DFT results

1. ordered MgBr0.5Cl1.5 (C2/m, No. 12), sheet, 1 ML: SevenNet-l3i5+D3(BJ) (machine-learned potential) cleavage energy 0.17 J/m^2
2. WMoS3Se (Cm), sheet, 2 layers: PET-MAD-S 1.6+D3(BJ) (machine-learned potential) cleavage energy 0.53 J/m^2
3. GeS2 (germanium disulphide) (P42/nmc, No. 137), sheet, 2L: r²SCAN+D3(BJ) cleavage energy 0.30 J/m^2
4. CeTe3 (Cmcm), sheet, 2 layers: PBE+D3(BJ) cleavage energy 0.55 J/m^2